First-principles data

lithium hexahydridoplatinate(IV) [Fm-3m, #225]
functional: DFT-r2SCAN
volume: 8 Å³ per atom

monoclinic sodium hexafluoroaluminate
functional: DFT-r2SCAN
vibrational free energy (50 K): 54 meV/atom
vibrational free energy (100 K): 52 meV/atom
vibrational free energy (200 K): 40 meV/atom
vibrational free energy (298 K): 20 meV/atom
vibrational free energy (600 K): -79 meV/atom
vibrational free energy (1000 K): -268 meV/atom

RbNaO [P4/nmm], at 300 K
functional: DFT-r2SCAN
frequency below which heat is carried in 100 nm grains (50%): 116 cm-1
frequency below which heat is carried in 100 nm grains (90%): 275 cm-1

Na2Ti6O13 [C2/m], at 300 K
functional: DFT-r2SCAN
lattice thermal conductivity within one 100 nm grain (a): 1.2 W/(m K)
lattice thermal conductivity within one 100 nm grain (b): 2.5 W/(m K)
lattice thermal conductivity within one 100 nm grain (c): 2.1 W/(m K)

Sr3Sc2TeO9 [P-3m1, #164], conduction-band electrons
functional: HSE06 with spin–orbit coupling
Seebeck coefficient at 300 K (doping 1e+18 per cm³): -446 μV/K
Seebeck coefficient at 300 K (doping 1e+19 per cm³): -253 μV/K
Seebeck coefficient at 300 K (doping 1e+20 per cm³): -106 μV/K
Seebeck coefficient at 300 K (doping 1e+21 per cm³): -90 μV/K

CaMg2TeO6 [R3, #146], at T = 300 K
functional: DFT-r2SCAN
lattice thermal conductivity (a): 7.2 W/(m K)
lattice thermal conductivity (b): 7.2 W/(m K)
lattice thermal conductivity (c): 6.2 W/(m K)

Ni3VO4(AsO4) [C2/m, #12]
functional: r2SCAN+U
rms displacement along one axis at 0 K (Ni): 0.039 Å
rms displacement along one axis at 0 K (V): 0.036 Å
rms displacement along one axis at 0 K (As): 0.033 Å
rms displacement along one axis at 0 K (O): 0.054 Å

La3Pt2CuIn3 intermetallic [P-62m, #189]
functional: DFT-r2SCAN
resistivity at 300 K (a): 77 μΩ cm
resistivity at 300 K (c): 22 μΩ cm